Crystal; Symmetry; System; Functional; Result
Br1 F6 Rb2 Te1; Fm-3m; at the lattice parameters of Cs2TeBrF6; optB88-vdW; electronic DOS in a window of about ±0.2 eV centered on the Fermi energy 0.446 states/eV per atom
B4 Fe3 Ti1; Cmcm; -; PBE; total magnetic moment per atom 0.1 μB/atom